First-principles data

Crystal; Space group; Theory; Cell volume per atom [Å³/atom]
K3Na2Br5; I4/mmm; DFT (PBEsol); 31.9
TaMoCo3Al3; Pmm2; rVV10; 13.8